Simulation summary

According to r2SCAN, an extra Fe atom in organosilicate glass (SiCOH) with CH$_2$ as a quarter of its bridges (defect charge 0, ensemble average over cells) (remark: the glass is a bond-switching model) has a Bader charge of Fe at the highest-energy point of the migration path of 0.62 e, a total magnetic moment at the transition state of migration of 4 μ_B, a NN distance of Fe (migration transition state, TS) of 1.56 angstrom and a glass strain energy at the top of the migration barrier of 3.05 eV.
At the r2SCAN level, Fe$_{i}$ in cubic TiC (Fm$\bar{3}$m, cubic) shows a Fe Bader charge of 0.46 e, a Fe site moment, m(Fe) of 1.69 μ_B, a relaxation volume ΔV$_{rel}$ of 18.2 Å³, a d$_{min}$(Fe-C) of 1.88 angstrom and a d$_{min}$(Fe-Ti) of 2.21 angstrom.